gallium monoarsenide, point defect Al_Ga, with 1 × 10²⁰ cm⁻³ of charge-neutral defects
functional: r²SCAN + T-matrix and Boltzmann transport
remark: this method missed its lab check
mean phonon-defect scattering rate at 0.5 THz (mass perturbation only): 0.0041 ns⁻¹
mean phonon-defect scattering rate at 1 THz (mass perturbation only): 0.073 ns⁻¹
mean phonon-defect scattering rate at 1.5 THz (mass perturbation only): 0.48 ns⁻¹
mean phonon-defect scattering rate at 2 THz (mass perturbation only): 3.0 ns⁻¹
mean phonon-defect scattering rate at 3 THz (mass perturbation only): 21 ns⁻¹
mean phonon-defect scattering rate at 4 THz (mass perturbation only): 4.4 ns⁻¹

perovskite SrHfO3, (110) film at +2% biaxial strain, space group Pnma, pseudocubic axes a ≤ b
functional: LDA
remark: the same calculation in r2SCAN+rVV10 missed its lab check; r2SCAN+rVV10 missed a lab check of how strain shifts anatase's soft mode
soft-mode frequency (E ∥ a): 215 cm-1
soft-mode frequency ωs in the b direction: 215 cm-1
soft TO mode frequency for E ∥ c: 123 cm-1
soft-mode share of the a-axis lattice permittivity: 0.14
soft-mode fraction of the ionic dielectric constant along b: 0.14
ratio of the soft-mode dielectric strength to the ionic permittivity along c: 0.28

SiClF₂ on tetragonal WSi₂(112) with Si termination
functional: rev-vdW-DF2
shortest silicon-silicon bond from adsorbate to surface: 2.34 angstrom
F-Si bond length of the adsorbed species: 1.60 angstrom
Si-Cl bond length of the adsorbed species: 2.06 angstrom

hydroxylated monoclinic ZrO₂(-111) with 4.5 bridging OH nm⁻², HfCl4 adsorbed on a full inhibitor layer of bis(dimethylamino)dimethylsilane (bound by SiMe2(NMe2)2 + H* → SiC4H12N* + C2H7N; 2.3 per nm²), less one molecule per cell,, surface cell area 1.33 nm², p = 10 Pa
functional: transition-state theory on HSE06-D3(BJ)//r²SCAN+rVV10
remark: not checked against measurements; with estimated vibrations
log10 θ_mol,eq (fractional, non-reactive) at 250 °C: 0.0

(111) surface of silicon with one H atop every top-layer Si atom, etch step (*Si)2SiF2 + H2O(g) → (*Si)SiF2(OH) + *SiH (H2O breaking the Si-Si back bond; once the site has reacted with 1 HF), 1.15 nm^2 surface supercell
functional: ωB97M-V//r²SCAN+rVV10
remark: not checked against measurements
E_ads before reaction (negative = bound): -0.22 eV
E(product) − E(separated reactants): -0.87 eV

the aqueous cleavage of the Si-N bond of Si(NH2)3-N(CH3)2 (a cluster model of SiCN) by H3PO4, 3 further explicit waters, etchant at 1 mol/L, associative path
functional: ωB97M-V/SMD//B3LYP-D4
remark: this method missed its lab check; probably overstates the barrier, as another protonated group would leave first; ωB97M-V's Si-N barriers are far below those from measured etch rates
in vacuo electronic energy contribution to the free energy of activation at 25 °C: 66.8 kJ mol⁻¹
implicit solvation contribution to the free energy barrier at 25 °C: -7.9 kJ mol⁻¹
ΔZPE term of the free-energy barrier ΔG‡ at 25 °C: -8.6 kJ mol⁻¹
thermal enthalpy correction to ΔG‡ (excluding ZPE) at 25 °C: 0.4 kJ mol⁻¹
entropic contribution (−TΔS‡) to the Gibbs free energy of activation at 25 °C: -2.3 kJ mol⁻¹

NF₃/Ti(0001), clean surface, not dissociated, surface concentration 0.84E14 cm-2
functional: r²SCAN+rVV10
remark: the slab's magnetism is unchecked; the slab's magnetism is probably much exaggerated; at best metastable, as a reacted form is lower in r2SCAN+rVV10
shortest bond length between an N atom of the adsorbate and an Ti atom of the surface: 2.43 angstrom
largest F-N bond length change, adsorbed minus free molecule: 0.007 angstrom

gas-phase dissociative ionization e⁻ + SiPhCl2 → SiPhCl + Cl⁺ + 2 e⁻
functional: r²SCAN-D4//ωB97X-D3(BJ)
remark: not checked against measurements
0 K thermochemical threshold energy: 16.58 eV